Within r²SCAN+SOC, Cd-site Li (LiCd) in chalcopyrite CdSnAs2 (site fraction 1/8) (remark: doubtful) is found to have a substitution energy of -0.1 eV.